β-Si₃N₄(0001) surface terminated with 6.0 OH nm⁻² and 6.0 NH nm⁻², reaction N-H* + HfCl4 → N-HfCl3* + HCl, 1.50 nm² cell by r2SCAN+rVV10 (remark: this method missed its lab check on barriers; a higher saddle may lie on the way; a lower path may exist; includes a surface proton's move; other bonds change too; the slab has a lower form) => energy barrier with respect to the adsorbed state 2.62 eV
α-GaN, Mn_Ga center, charge 0, spin 2, about C3v symmetry, nucleus: Ga with 4 N at 1.93 to 1.96 Å, 3.19 Å from the atom with the most spin, mean of 6 alike by PBEsol on HSE06 geometries (remark: the sign means little, as η is near 1) => CQ(⁶⁹Ga) 4.02 MHz
Cu_Ni in NiSi(010) (Ni/Si-terminated, site depth 0.1 Å), axes b < a < c by rev-vdW-DF2 (remark: this method missed its lab check on pure metals) => energy to replace one nickel atom with copper, using solid copper and ferromagnetic solid nickel as reservoirs 0.58 eV, segregation energy E_seg with respect to the same type of site at a depth of 5.0 Å (negative if this site is favoured) -0.70 eV
a-InGaZnO (In:Ga:Zn = 10:1:1), Ga atom (bonded to 4 O; 3.90 Å from the defect) at interstitial H (charge +1; as a hydroxyl; nearest metals In at 2.5 Å, In at 2.6 Å, Zn at 2.8 Å, In at 3.1 Å and Ga at 3.3 Å) by LAK on r2SCAN geometries (remark: such values missed their lab check; a learned potential made the glass) => nuclear quadrupole coupling constant C_Q of ⁷¹Ga -19.1 MHz